Simulation summary

According to GFN1-xTB (tight binding), SiGe3 (P3m1) (biaxial ε_∥ = +3%, (0001) plane) has an average volume per atom of 24.7 Å³ per atom.
At the CHGNet 0.3.0 (machine-learned potential) level, Hf3Mo2C2N3 (R3m) (external pressure of 5 GPa) shows an average volume per atom of 11.2 Å³ per atom.
According to hybrid DFT (HSE06), AgBC4N4 (P-43m) (biaxial ε_∥ = +0.8%, (001) plane) has a calculated density of 1.909 g/cm³, an average nearest-neighbor distance of 1.307 Å, a shortest N–X distance (X in the first shell) of 1.151 Å, a longest N–neighbour distance in the first coordination sphere of 1.151 Å and a lattice strain perpendicular to the (001) planes of -1.415 %. Experimentally, unstrained AgBC4N4 (cubic, P-43m) has a density of 1.964 g/cm³ (X-ray density).
At the r2SCAN+D3(BJ) level, C12H10P2Te2 (P1) shows a hole effective mass (harmonic mean over directions) of 0.956 m₀.
According to MACE-MPA-0 (machine-learned potential), LuCo3CuC (P6/mmm) has a Voigt–Reuss–Hill shear modulus of 63.55 GPa, a Hill Young's modulus E_H of 167.7 GPa, a stiffness matrix element C11 of 232.6 GPa, a stiffness matrix element C12 of 126.6 GPa, a stiffness matrix element C13 of 95.99 GPa and a stiffness matrix element C33 of 292.2 GPa.
According to DFT (r2SCAN), TiZrW2C4 (P2/m) has a formation energy per atom of -0.52 eV per atom.
According to rev-vdW-DF2, Hf3Fe4Al (R-3m) (remark: doubtful: it includes the strain energy of another functional's geometry) has a formation energy per atom of -0.42 eV per atom.
According to DFT (r2SCAN), Sc4BiSe3 (Pmmm) (-1.2% [010] uniaxial strain) has a cell length a of 3.958 Å, a lattice constant b of 5.565 Å, a lattice parameter c of 7.960 Å, a calculated density of 5.926 g/cm³, an average nearest-neighbor distance of 2.745 Å and a shortest Bi–X distance (X in the first shell) of 2.782 Å.